DFT results

SCAN gives V substituting for Ti in TiW2 in Fd-3m (1 in 8) a density of states within about 0.4 eV of the Fermi level of 0.528 states/eV per atom.

PBEsol gives Mg1 Pd4 Sb3 Sr2 in P4̄m2 a density of states within about 0.4 eV of the Fermi level of 0.425 states/eV per atom.